Computed values

Within GGA-PBEsol, CaMgPb2 (Fm-3m, No. 225) (compare: mixture) is found to have an electronic band gap from the PBE functional revised for solids (PBEsol) of 0.00 eV. Within GGA-PBEsol, orthorhombic perovskite HoTiO3 (compare: elements) (remark: 4f levels left out) is found to have an electronic band gap from the PBE functional revised for solids (PBEsol) of 0.00 eV.